YH2Cl in P6/mmm, (11-20) surface, 7.6 Å film by GGA-PBEsol → conduction band minimum below the vacuum level 3.50 eV
SnPt3S2Se6 in Pm, atomically thin sheet, 1L by rVV10 (remark: doubtful) → conduction band minimum below the vacuum level 4.87 eV
AgHgSI(010) surface in P2_12_12_1, 7.6 Å thick film by DFT-LDA → conduction band minimum below the vacuum level 4.29 eV
ScInS3, neutral Sc vacancy in a sheet, 20-atom cell by HSE06 hybrid DFT (remark: doubtful: the cell, or its vacuum, may be too small for this result) → conduction band minimum below the vacuum level 5.24 eV
chalcopyrite BeGeN2(110) surface, 7.4 Å thick film by DFT-LDA → conduction band minimum below the vacuum level 4.21 eV
yttrium tantalate(110) surface in I4_1md, 12.2 Å thick film by HSEsol → conduction band minimum below the vacuum level 3.09 eV
Pb2CdS3 in Cmcm, (001) surface, 5.8 Å film by r2SCAN+SOC → conduction band minimum below the vacuum level 3.16 eV
Bi5SbS3Te6, neutral sulfur vacancy (VS) (site 2 of 3) in a sheet, 30 atoms per supercell by r2SCAN+D3(BJ)-ATM (remark: doubtful: the cells may differ in a second way, such as a distortion that only some of them made, so their differences needn't come from the stated change) → conduction band minimum below the vacuum level 4.15 eV